{"formula": "trigonal SrGeSO6", "sg": "#149", "xc": "DFT-r2SCAN", "remark": "without LO-TO splitting", "ω_max(Γ) [1/cm]": 804}
{"formula": "hexagonal V4GaC2As", "sg": "#187", "xc": "DFT-PBEsol", "atomic volume [Å^3/atom]": 11.6}